Calculated properties

crystal & symmetry & theory & remark & computed band gap [eV] \\
\hline
Pb$_2$Sb$_2$S$_5$ & Pnma & HSE & - & 1.53 \\
KLiPuCl$_5$ & C2/c & HSE & - & 3.52 \\
Ca$_3$NiSb$_3$ & C2/m & r2SCAN+rVV10 & - & 0.00 \\
NaSm$_3$SiS$_7$ & P6$_3$ & HSE & 4f levels left out & 2.91 \\
VOF3 & P212121 & r2SCAN+rVV10 & - & 3.57 \\
Rb2KPuF6 & P21/c & r2SCAN+U & - & 2.32 \\
Ta$_5$Ga$_3$ & I4/mcm & r²SCAN & - & 0.00 \\
Zn$_{11}$In$_3$ & Immm & r²SCAN & - & 0.00 \\